Calculated properties

Task: estimate the ωB97M-V//ωB97X-D3(BJ) result for the gas-phase ion-pair formation e⁻ + Fe(CO)3(NMe3) → Fe(CO)2(NMe3)⁻ + CO⁺ + e⁻ (remark: not checked against measurements; a ground state's spin is unsure; spin-contaminated).
Answer: thermochemical threshold energy at 0 K 15.66 eV

Task: estimate the ωB97M-V//ωB97X-D3(BJ) result for the gas-phase dissociation TaCl5⁻ → TaCl4⁻ + Cl (remark: not checked against measurements; a ground state's spin is unsure).
Answer: dissociation energy at 0 K 4.33 eV

Task: estimate the rev-vdW-DF2 result for an ordered monolayer of the thiol C11H24S (R-SH → RS* + H*, R = undecyl, H* on a surface anion) on pristine α-Al₂O₃(0001) (packing density 5.11 molecules/nm², 1 per supercell) (remark: this kind of calculation missed its lab check; such tilts were far too large).
Answer: tilt of the tails from the surface normal 25 degrees

Task: estimate the harmonic transition-state theory on rev-vdW-DF2 result for CH₃C(O)₂N(ads) → CH₃C(O)O(ads) + N(ads) on the Cu(111) surface (remark: this method missed its lab check on barriers).
Answer: log10 of the forward rate constant in s⁻¹ (200 °C) 10.4, log10 of the forward rate constant in s⁻¹ (300 °C) 10.9, log10 of the forward rate constant in s⁻¹ (400 °C) 11.3 and log10 of the backward rate constant in s⁻¹ (300 °C, per site at unit coverages) 1.9

Q: What does RPBE//rev-vdW-DF2 give for the reaction TaNCl* → TaN* + Cl* on N-terminated ε-TaN(10-11) (remark: this method puts whole depositions too far uphill)?
A: The reaction energy (each species adsorbed separately) is 0.31 eV.

Task: estimate the r2SCAN result for an O atom (bonded to 2 In, 1 Ga and 1 Zn; 3.67 Å from the defect) at interstitial H (charge +1; as a hydroxyl; nearest metals Zn at 2.3 Å, In at 2.5 Å, Zn at 2.6 Å, Ga at 2.6 Å and Zn at 2.8 Å) in non-crystalline InGaZnO₄ (remark: such values missed their lab check; a learned potential made the glass).
Answer: quadrupole coupling C_Q of ¹⁷O 3.33 MHz and field-gradient asymmetry η 0.49

Task: estimate the RPBE-D3//r2SCAN+rVV10 result for RuO₄ on mixed F/NH-terminated β-Si₃N₄(0001), 6.0 F and 6.0 NH per nm² (molecular adsorption, coverage 0.67 nm⁻²) (remark: not checked against measurements; the gap nearly closes, so it's sensitive to the cell and method).
Answer: adsorption energy (negative if bound) -0.41 eV

Q: What does rev-vdW-DF2 give for CO adsorbed on Si-terminated C54-TiSi2(111)?
A: The shortest bond from adsorbate C to surface Ti is 2.06 Å and the C-O bond length within the adsorbate is 1.16 Å.

Q: What does r2SCAN give for a free-standing (111) nanofilm (thickness 1.18 nm) of Al₃Sc (space group Pm-3m, no. 221) (thickness 5 ML, temperature 300 K, current direction [10-1], resolved by atomic-sphere weights)?
A: The share of the ballistic conductance (layer 1 from the top, Al/Sc) is 21.6 %, the share of the ballistic conductance (layer 2 from the top, Al/Sc) is 19.6 % and the share of the ballistic conductance (layer 3 from the top, Al/Sc) is 17.6 %.

Q: What does LAK + Boltzmann transport with a constant mean free path give for m-TaS₃ (r2SCAN-relaxed structure, b < a < c) (remark: the same calculation in r2SCAN missed its lab check; without dispersion, so weakly bound layers or chains may lie too far apart; a component's sign depends on the scattering that is assumed; so anisotropic that a polycrystal's value can lie far from the mean; numerically unsure, as it hardly conducts in one direction)?
A: The ordinary weak-field Hall coefficient at 295 K (negative if electron-like) (averaged over directions) is -23.7 ×10⁻¹⁰ m³/C.

Q: What does a collision-limit estimate on ωB97M(2)//PBE0-D3(BJ) with Lindemann falloff give for the gas-phase reaction Hf(N(CH3)2)3Cp → Hf(N(CH3)2)2Cp + N(CH3)2 (remark: not checked against measurements)?
A: The log10 of an upper bound on the rate constant in s⁻¹ (300 °C, in 100 Pa of N2) is -14.7.

Task: estimate the r2SCAN ΔSCF result for an In atom (neighbours O at 2.05, 2.15, 2.16 and 2.18 Å; H at 1.84 Å; nearest metal In at 3.21 Å; 1.84 Å from the defect) at interstitial H (charge -1; as H on metal; nearest metals In at 1.8 Å, In at 1.9 Å, Ga at 3.1 Å, Ga at 3.3 Å and In at 3.3 Å) in amorphous mixed oxide of indium, gallium and zinc in the atomic proportions 10:1:1 (remark: not checked against measurements; a learned potential made the glass; usually not the lowest form at this charge; includes a lasting rearrangement of the glass; without the cell's charged background, about 0.2 eV higher per unit of positive charge).
Answer: core-level In 3d binding-energy shift (relative to its element's mean in the defect-free film) -0.16 eV